formula  space group  case  functional  remark  substitution energy [eV]
AsN₂PV₄  P6̄m2  O atom occupying a N lattice site (O_{N}), 1 in every 8 substituted  DFT (r2SCAN)  -  -0.6
AlInSb₂  R3m  Pb atom occupying an In lattice site (PbIn), -1% biaxial strain in the (0001) plane (cubic {111}), 1 in 7 substituted  DFT (PBEsol)  doubtful  0.8
Al₆FeSi₂  P6̄2m  Ga atom occupying a Si lattice site (GaSi), 1 in every 6 substituted  DFT (PBEsol)  -  0.1
cubic Laves phase LaAl2  Fd-3m  Ge substituting for Al, 1 in 16  PET-MAD-S 1.6 (machine-learned potential)  -  -0.2
Cr₄GaNb  F4̄3m  Sn atom occupying a Ga lattice site (SnGa), 1 in every 4 substituted  PET-OMat-S (machine-learned potential)  -  0.3
Al₂GaY  P4/mmm  Tl atom occupying an Al lattice site (TlAl), 1 in every 16 substituted  DFT (LDA)  doubtful: it includes the strain energy of another functional's geometry  0.5
BaO₄SnSr  Cmcm  Na atom occupying a Sr lattice site (NaSr), 1 in every 6 substituted  PET-OMat-S (machine-learned potential)  -  3.4
titanium nitride (TiN)  -  Al atom occupying a Ti lattice site (AlTi), 1 in every 16 substituted  LAK  doubtful: it includes the strain energy of another functional's geometry  1.5
In₆S₅Se₃  R3m  Pb atom occupying an In lattice site (PbIn) (next to 4 S), 1 in every 12 substituted  PET-OMat-S (machine-learned potential)  -  -0.1
Cd4Zn3S4Se3  R3m  N substituting for S (site 3 of 4), 1 in 12  DFT (r2SCAN)  -  3.7
Mo₄Ti  R3̄m  Sc atom occupying a Ti lattice site (ScTi), 1 in every 7 substituted  DFT (r2SCAN)  -  0.9
AlGa₃N₃P  Pm  O atom occupying a N lattice site (ON) (site 1 of 3), 1 in every 12 substituted  OFR2  doubtful: it includes the strain energy of another functional's geometry  -0.9
CuLa₂Si₂  C2/m  Ga atom occupying a Si lattice site (GaSi) (3-fold site), 1 in every 12 substituted  DFT (r2SCAN)  -  0.4
CsCl-type CoFe  -  W atom occupying a Co lattice site (WCo), 1 in every 16 substituted  DFT (r2SCAN)  -  1.8
Al₆CoCu₂Ir  P3m1  Pt atom occupying an Ir lattice site (PtIr), 1 in every 4 substituted  DFT (r2SCAN)  -  -0.3
CGaNb₃  Cmcm  Hf atom occupying a Nb lattice site (HfNb) (14-fold site), 1 in every 18 substituted  r2SCAN+rVV10+SOC  doubtful: it includes the strain energy of another functional's geometry  -0.3
lithium metasilicate (Li₂SiO₃)  Cmc2₁  Ge atom occupying a Si lattice site (GeSi), 1 in every 6 substituted  LAK  doubtful: it includes the strain energy of another functional's geometry  3.5
orthorhombic yttrium orthoaluminate  -  La atom occupying an Y lattice site (LaY), 1 in every 8 substituted  mBEEF  doubtful: it includes the strain energy of another functional's geometry  0.6
Al₄InRh₅  P4/mmm  Zn atom occupying an Al lattice site (ZnAl) (site 1 of 2), 1 in every 16 substituted  rev-vdW-DF2  doubtful: it includes the strain energy of another functional's geometry  1.1
Te₆Zr₅  P3̄m1  P atom occupying a Te lattice site (PTe) (site 3 of 3), 1 in every 18 substituted  DFT (LDA)  doubtful: it includes the strain energy of another functional's geometry  -0.1
Ga4P3Sb  P1  Sn substituting for Sb, 1 in 4  r2SCAN+D3(BJ)  -  0.9
BaSn3O4  P-62c  Bi substituting for Sn, 1 in 12  DFT (r2SCAN)  -  1.9
wurtzite gallium phosphide  P6₃mc  Br atom occupying a P lattice site (BrP), 1 in every 18 substituted  PET-OMat-S (machine-learned potential)  -  1.2
L12 MnNi3  Pm-3m  Zn substituting for Mn, 1 in 8  hybrid DFT (HSE06)  doubtful: it includes the strain energy of another functional's geometry  0.6
C₃NbW₂  P6̄m2  N atom occupying a C lattice site (NC) (next to 6 W), 1 in every 12 substituted  hybrid DFT (HSE06)  -  -1.5
Al₂BiLaO₆  R3  Pb atom occupying a Bi lattice site (PbBi), 1 in every 4 substituted  r2SCAN+rVV10  -  1.2
6H-BaFeO₃  P6₃/mmc  Y atom occupying a Ba lattice site (YBa) (site 2 of 2), 1 in every 6 substituted  N12  doubtful: it includes the strain energy of another functional's geometry  -1.3
Ir3Zn  I4/mmm  Ag substituting for Zn, 1 in 8  hybrid DFT (HSE06)  -  2.1
cubic perovskite strontium ferrate(IV)  -  P atom occupying an O lattice site (PO), 1 in every 24 substituted  DFT (r2SCAN)  doubtful  2.5
Ag₃AuY₂  P4mm  Ca atom occupying an Y lattice site (CaY) (next to 6 Ag and 4 Au), 1 in every 8 substituted  AM05  doubtful: it includes the strain energy of another functional's geometry  0.5
CaHSbZn  R3m  S atom occupying a Sb lattice site (SSb), 1 in every 8 substituted  SG4  -  -0.4
Ga5Al2Sb7  I-4m2  Ge substituting for Sb (site 4 of 4), 1 in 14  N12  doubtful: it includes the strain energy of another functional's geometry  0.7